Calculated properties

ordered W0.5Mo0.5Si2 (space group C2/m) was studied in AM05 (remark: doubtful: it includes the strain energy of another functional's geometry), where its energy of formation equals -0.58 eV per atom. The (11-20) surface of RbSrCO3F (space group P-6m2) (13.2 Å film) was studied in r2SCAN+D3(BJ), where its electron affinity equals 1.25 eV. The (001) facet of ferruccite (BF4Na) (film 10.3 angstroms in thickness) was studied in DFT (r2SCAN), where its mean distance to the nearest neighbour equals 1.547 Å, its distance between the film's outermost nuclei equals 9.011 Å and its shortest distance between two atoms equals 1.389 Å. Within DFT (PBE), Ga2N7Sc4Y (space group Cm) (remark: doubtful: it includes the strain energy of another functional's geometry) is found to have an energy of formation of -1.27 eV per atom.